Computed values

compound & symmetry & case & method & result \\
\hline
In4Al3As2Sb5 & Cm & Sn substituting for Al (next to 4 Sb), 1 in 9 & DFT-HSE06 & calculated highest occupied to lowest unoccupied eigenvalue gap 0.000 eV \\
Au2GeBi2 & P-1 & - & DFT-r2SCAN & frequency of the lowest Γ-point optical mode (negative values denote imaginary frequencies) 29.40 1/cm \\